DFT results

Calculations on Ruddlesden-Popper Sr4Hf3O10 ((001) film at 0% biaxial strain, space group P21/c, the ideal Ruddlesden-Popper cell's axes a ≤ b, single domain at 0 K and fixed strain) with DFT-PBEsol (remark: not checked against measurements; the Ruddlesden-Popper cell can't hold tilts that may lower it) yield a large-signal εr (E ⊥ film plane, ±1 MV/cm) of 20.2, a field-induced polarization perpendicular to the film at 1 MV/cm of 1.70 μC cm⁻² and an energy-storage density W at 1 MV/cm normal to the film of 0.85 J/cm³.
Calculations on perovskite BaTiO3:Zn,La (1 Zn_Ti + 2 La_Ba per 8 f.u.) (lowest arrangement found, stress-free, space group Cm, pseudocubic axes a ≤ b ≤ c, single domain at 0 K and fixed strain) with DFT-PBEsol (remark: the same calculation in r2SCAN+rVV10 missed its lab check; seems to include a switch that may be irreversible; the cell is polar, so this may be a frozen ferroelectric's response) yield a secant permittivity along a between ±1 MV/cm of 188, a field-induced polarization along a at 1 MV/cm (stiffer sense) of 11.44 μC cm⁻², an energy storage density at 1 MV/cm along the a axis, in the stiffer sense of 4.43 J/cm³, a field-induced polarization along a at 1 MV/cm (softer sense) of 21.62 μC cm⁻² and an energy storage density (ESD) at 1 MV/cm in the softer of the ±a directions of 5.13 J/cm³.
With DFT-PBEsol, we obtain for perovskite BaZrO3:Mg,Ta (1 Mg_Zr + 2 Ta_Zr per 8 f.u.) (lowest arrangement found, stress-free, space group P4/m, pseudocubic axes a ≤ b ≤ c, single domain at 0 K and fixed strain) (remark: not checked against measurements) a differential permittivity along c averaged over fields from −1 to +1 MV/cm of 55.9, an induced polarization along c at 1 MV/cm of 4.86 μC cm⁻² and a charged energy density for a c-axis field of 1 MV/cm of 2.40 J/cm³.
With DFT-PBEsol, we obtain for rutile-phase TiO2 containing 1 In and 1 V in place of Ti atoms per 16 formula units (lowest arrangement found, stress-free, space group Cm, the ideal rutile cell's axes a ≤ b, single domain at 0 K and fixed strain) (remark: the same calculation in r2SCAN+rVV10 missed its lab check; seems to include a switch that may be irreversible; the cell is polar, so this may be a frozen ferroelectric's response; undoped rutile TiO2 comes out much too soft) a differential permittivity along c averaged over fields from −1 to +1 MV/cm of 253, a field-induced polarization at 1 MV/cm along c (stiffer field polarity) of 12.32 μC cm⁻², a stored energy density U for a 1 MV/cm field in the less polarizable sense of the c axis of 5.43 J/cm³, a P_ind (1 MV/cm, c axis, softer polarity) of 32.29 μC cm⁻² and a c-axis energy storage density (ESD) at 1 MV/cm for the softer polarity of 13.22 J/cm³.
With DFT (LDA), we obtain for perovskite CaTiO3 with 1 Zn for Ti and 1 O vacancy in 8 formula units (lowest arrangement found, stress-free, space group P1, pseudocubic axes a ≤ b ≤ c, single domain at 0 K and fixed strain) (remark: the same calculation in r2SCAN+rVV10 missed its lab check; the cell is polar, so this may be a frozen ferroelectric's response; r2SCAN+rVV10 overestimates undoped CaTiO3's permittivity) a differential permittivity along c averaged over fields from −1 to +1 MV/cm of 93.1, a field-induced polarization at 1 MV/cm along c (stiffer field polarity) of 7.49 μC cm⁻², a stored energy density U for a 1 MV/cm field in the less polarizable sense of the c axis of 3.38 J/cm³, a P_ind (1 MV/cm, c axis, softer polarity) of 8.82 μC cm⁻² and a c-axis energy storage density (ESD) at 1 MV/cm for the softer polarity of 3.92 J/cm³.
Calculations on the Ruddlesden-Popper phase Sr5Ti4O13 with 4 Pb substituted for Sr in a cell of 2 formula units (lowest arrangement found, stress-free, space group P-1, the ideal Ruddlesden-Popper cell's axes a ≤ b, single domain at 0 K and fixed strain) with r2SCAN+rVV10 with PBEsol's Born charges and ε∞ (remark: this method missed its lab check) yield a secant permittivity along a between ±1 MV/cm of 132, an electric-field-induced polarisation in the a direction at 1 MV/cm of 11.60 μC cm⁻² and a stored energy density ∫E dP from 0 to 1 MV/cm along a of 4.84 J/cm³.
Calculations on a perovskite-type SrTiO3/SrHfO3 superlattice with (110) interfaces (1 and 3 cation planes in turn, stress-free, space group P21, pseudocubic axes a ≤ b, single domain at 0 K and fixed strain) with DFT (LDA) (remark: not checked against measurements; the cell is polar, so this may be a frozen ferroelectric's response; omits the quantum motion that keeps real SrTiO3 non-polar) yield an out-of-plane εr between E = ±1 MV/cm of 37.1, a dielectric polarisation induced along the layer normal by a 1 MV cm⁻¹ field of 3.19 μC cm⁻² and a capacitive energy density with an electric field of 1 MV/cm across the layers of 1.59 J/cm³.
With r2SCAN+rVV10 with PBEsol's Born charges and ε∞, we obtain for perovskite BaTiO3 with 1 C for Ti in 8 formula units (stress-free, space group R3m, pseudocubic axes a ≤ b ≤ c, single domain at 0 K and fixed strain) (remark: this method missed its lab check; functionals give different forms of the perovskite cell; the cell is polar, so this may be a frozen ferroelectric's response) a differential permittivity along c averaged over fields from −1 to +1 MV/cm of 47.3, a field-induced polarization at 1 MV/cm along c (stiffer field polarity) of 3.20 μC cm⁻², a stored energy density U for a 1 MV/cm field in the less polarizable sense of the c axis of 1.53 J/cm³, a P_ind (1 MV/cm, c axis, softer polarity) of 4.99 μC cm⁻² and a c-axis energy storage density (ESD) at 1 MV/cm for the softer polarity of 2.80 J/cm³.
Calculations on perovskite SrTiO3:Ca,Hf (1 Ca_Sr + 1 Hf_Ti per 8 f.u.) (one quasi-random cell, stress-free, space group P1, pseudocubic axes a ≤ b ≤ c, single domain at 0 K and fixed strain) with DFT-PBEsol (remark: the same calculation in r2SCAN+rVV10 missed its lab check; the perovskite cell's tilts and polarity may come from its cation order; seems to include a switch that may be irreversible; the cell is polar, so this may be a frozen ferroelectric's response; omits the quantum motion that keeps real SrTiO3 non-polar) yield a differential permittivity along b averaged over fields from −1 to +1 MV/cm of 203, an induced dipole moment per unit volume along b at 1 MV/cm (dielectrically stiffer sense) of 8.26 μC cm⁻², a b-axis energy storage density (ESD) at 1 MV/cm in the stiffer sense of 3.68 J/cm³, an induced dipole moment per unit volume at 1 MV/cm along the dielectrically softer sense of b of 27.50 μC cm⁻² and a Wst (1 MV/cm, E ∥ b, softer sense) of 7.02 J/cm³.
With DFT (LDA), we obtain for Ruddlesden-Popper-type Ba4Ti3O10 ((001) film at 0% biaxial strain, space group Fmm2, the ideal Ruddlesden-Popper cell's axes a ≤ b, single domain at 0 K and fixed strain) (remark: the same calculation in r2SCAN+rVV10 missed its lab check; the cell is polar, so this may be a frozen ferroelectric's response) a large-signal εr (E ⊥ film plane, ±1 MV/cm) of 37.0, a field-induced polarization perpendicular to the film at 1 MV/cm of 3.19 μC cm⁻² and an energy-storage density W at 1 MV/cm normal to the film of 1.59 J/cm³.
With r2SCAN+rVV10 with PBEsol's Born charges and ε∞, we obtain for a (100) TiO2/SiO2 SL (anatase) (2 and 1 cation planes in turn, stress-free, space group P1, the ideal anatase cell's axes, single domain at 0 K and fixed strain) (remark: this method missed its lab check) an out-of-plane εr between E = ±1 MV/cm of 26.9, an induced polarization at 1 MV/cm perpendicular to the layers, stiffer sense of 2.29 μC cm⁻², a stored energy density at 1 MV/cm, cross-plane, in the stiffer sense of 1.14 J/cm³, a field-induced polarisation at E = 1 MV/cm out of plane, softer polarity of 2.30 μC cm⁻² and an energy density stored by a 1 MV/cm field perpendicular to the layers, in the softer (more polarizable) sense of 1.15 J/cm³.
With DFT-PBEsol, we obtain for scandium-substituted rock-salt MgO with 2 Mg vacancies, 4 Sc for Mg per 16 formula units (lowest arrangement found, stress-free, space group C2/m, pseudocubic axes a ≤ b ≤ c, single domain at 0 K and fixed strain) (remark: not checked against measurements; r2SCAN+rVV10 misses the rise in permittivity seen in real (Be,Mg)O films) a differential permittivity along b averaged over fields from −1 to +1 MV/cm of 13.9, an electric-field-induced polarisation in the b direction under 1 MV/cm of 1.15 μC cm⁻² and a volumetric capacitive energy density at 1 MV cm⁻¹ along b of 0.57 J/cm³.
With r2SCAN+rVV10 with PBEsol's Born charges and ε∞, we obtain for Ruddlesden-Popper-type Ca5Hf4O13 (stress-free, space group Cmc21, the ideal Ruddlesden-Popper cell's axes a ≤ b, single domain at 0 K and fixed strain) (remark: not checked against measurements) a differential permittivity along c averaged over fields from −1 to +1 MV/cm of 22.7, an induced polarization along c at 1 MV/cm of 1.92 μC cm⁻² and a charged energy density for a c-axis field of 1 MV/cm of 0.95 J/cm³.
With DFT-PBEsol, we obtain for a rutile TiO2/ZrO2 (101) superlattice (2 and 2 cation planes in turn, stress-free, space group P21/c, the ideal rutile cell's axes, single domain at 0 K and fixed strain) (remark: the same calculation in r2SCAN+rVV10 missed its lab check; undoped rutile TiO2 comes out much too soft) an out-of-plane εr between E = ±1 MV/cm of 65.5, a dielectric polarisation induced along the layer normal by a 1 MV cm⁻¹ field of 5.71 μC cm⁻² and a capacitive energy density with an electric field of 1 MV/cm across the layers of 2.82 J/cm³.
Calculations on perovskite SrTiO3:Ca,Hf (4 Ca_Sr + 4 Hf_Ti per 8 f.u.) (one quasi-random cell, stress-free, space group P1, pseudocubic axes a ≤ b ≤ c, single domain at 0 K and fixed strain) with r2SCAN+rVV10 with PBEsol's Born charges and ε∞ (remark: this method missed its lab check; the perovskite cell's tilts and polarity may come from its cation order; seems to include a switch that may be irreversible; the cell is polar, so this may be a frozen ferroelectric's response; omits the quantum motion that keeps real SrTiO3 non-polar) yield a secant permittivity along a between ±1 MV/cm of 87.0, a field-induced polarization along a at 1 MV/cm (stiffer sense) of 5.46 μC cm⁻², an energy storage density at 1 MV/cm along the a axis, in the stiffer sense of 2.47 J/cm³, a field-induced polarization along a at 1 MV/cm (softer sense) of 9.76 μC cm⁻² and an energy storage density (ESD) at 1 MV/cm in the softer of the ±a directions of 3.84 J/cm³.
With r2SCAN+rVV10 with PBEsol's Born charges and ε∞, we obtain for a perovskite-type CaTiO3/CaZrO3 superlattice with (001) interfaces (1 and 1 cation planes in turn, stress-free, space group P21, pseudocubic axes a ≤ b, single domain at 0 K and fixed strain) (remark: this method missed its lab check; the cell is polar, so this may be a frozen ferroelectric's response; r2SCAN+rVV10 overestimates undoped CaTiO3's permittivity) an out-of-plane εr between E = ±1 MV/cm of 46.5, a dielectric polarisation induced along the layer normal by a 1 MV cm⁻¹ field of 4.03 μC cm⁻² and a capacitive energy density with an electric field of 1 MV/cm across the layers of 2.00 J/cm³.
With DFT-PBEsol, we obtain for a (101) superlattice of rutile TiO2 and SnO2 (1 and 3 cation planes in turn, stress-free, space group Pc, the ideal rutile cell's axes, single domain at 0 K and fixed strain) (remark: the same calculation in r2SCAN+rVV10 missed its lab check; undoped rutile TiO2 comes out much too soft) an out-of-plane εr between E = ±1 MV/cm of 15.4, a dielectric polarisation induced along the layer normal by a 1 MV cm⁻¹ field of 1.27 μC cm⁻² and a capacitive energy density with an electric field of 1 MV/cm across the layers of 0.63 J/cm³.
With DFT (LDA), we obtain for (Er + Ta)-doped rutile TiO2 (16-f.u. cell, Ti sites substituted with 1 Er and 1 Ta) (lowest arrangement found, stress-free, space group Cm, the ideal rutile cell's axes a ≤ b, single domain at 0 K and fixed strain) (remark: the same calculation in r2SCAN+rVV10 missed its lab check; the rutile cell can't hold a distortion that may lower it; functionals disagree on how polar it is; the cell is polar, so this may be a frozen ferroelectric's response; undoped rutile TiO2 comes out much too soft) a differential permittivity along b averaged over fields from −1 to +1 MV/cm of 191, an induced dipole moment per unit volume along b at 1 MV/cm (dielectrically stiffer sense) of 16.50 μC cm⁻², a b-axis energy storage density (ESD) at 1 MV/cm in the stiffer sense of 6.86 J/cm³, an induced dipole moment per unit volume at 1 MV/cm along the dielectrically softer sense of b of 17.09 μC cm⁻² and a Wst (1 MV/cm, E ∥ b, softer sense) of 7.21 J/cm³.
Calculations on halite-structure MgO with 1 Nb plus 3 Li on the Mg sublattice, 16 formula units per cell (lowest arrangement found, stress-free, space group Fmm2, pseudocubic axes a ≤ b ≤ c, single domain at 0 K and fixed strain) with DFT-PBEsol (remark: not checked against measurements; r2SCAN+rVV10 misses the rise in permittivity seen in real (Be,Mg)O films) yield a differential permittivity along c averaged over fields from −1 to +1 MV/cm of 14.2, an induced polarization along c at 1 MV/cm of 1.17 μC cm⁻² and a charged energy density for a c-axis field of 1 MV/cm of 0.58 J/cm³.
Calculations on perovskite BaZrO3 with 6 Hf for Zr in 8 formula units (one quasi-random cell, stress-free, space group Pmma, pseudocubic axes a ≤ b ≤ c, single domain at 0 K and fixed strain) with DFT (LDA) (remark: not checked against measurements; its symmetry isn't settled) yield a secant permittivity along a between ±1 MV/cm of 42.3, an electric-field-induced polarisation in the a direction at 1 MV/cm of 3.66 μC cm⁻² and a stored energy density ∫E dP from 0 to 1 MV/cm along a of 1.81 J/cm³.
With DFT (LDA), we obtain for a perovskite-type CaTiO3/CaHfO3 superlattice with (111) interfaces (2 and 2 cation planes in turn, stress-free, space group Pc, pseudocubic axes a ≤ b ≤ c, single domain at 0 K and fixed strain) (remark: the same calculation in r2SCAN+rVV10 missed its lab check; r2SCAN+rVV10 overestimates undoped CaTiO3's permittivity) an out-of-plane εr between E = ±1 MV/cm of 50.3, an induced polarization at 1 MV/cm perpendicular to the layers, stiffer sense of 4.33 μC cm⁻², a stored energy density at 1 MV/cm, cross-plane, in the stiffer sense of 2.15 J/cm³, a field-induced polarisation at E = 1 MV/cm out of plane, softer polarity of 4.39 μC cm⁻² and an energy density stored by a 1 MV/cm field perpendicular to the layers, in the softer (more polarizable) sense of 2.19 J/cm³.
With DFT (LDA), we obtain for CaO in the rock-salt structure with Sr occupying 4 of the 16 Ca sites in the cell (one quasi-random cell, stress-free, space group Fmm2, pseudocubic axes a ≤ b ≤ c, single domain at 0 K and fixed strain) (remark: not checked against measurements) a differential permittivity along c averaged over fields from −1 to +1 MV/cm of 17.8, an induced polarization along c at 1 MV/cm of 1.49 μC cm⁻² and a charged energy density for a c-axis field of 1 MV/cm of 0.74 J/cm³.